{"formula": "Y3FeInS7", "sg": "P63, no. 173", "xc": "GGA-PBEsol", "V/N [Å³ per atom]": 20.0}
{"formula": "Ta4SnC2As", "sg": "P-6m2", "case": "+0.8% biaxial strain in the (0001) plane", "xc": "CHGNet 0.3.0 (machine-learned potential)", "total energy per atom referenced to zero strain [meV/atom]": 0.352, "avg. in-plane stress (+ = tension) [GPa]": 0.495}
{"formula": "Pd5GeP", "sg": "P4/mmm, no. 123", "xc": "PET-OMAD-S (machine-learned potential)", "elastic constant C44 [GPa]": 57.20, "νH": 0.361, "longitudinal sound speed in the polycrystalline material [km/s]": 4.942, "aggregate shear-wave velocity VS [km/s]": 2.308, "elastic-constant Debye temperature TD [K]": 316.8}
{"formula": "B5SbAs4", "sg": "R3m, no. 160", "xc": "HSE", "electron band mass [mₑ]": 0.29}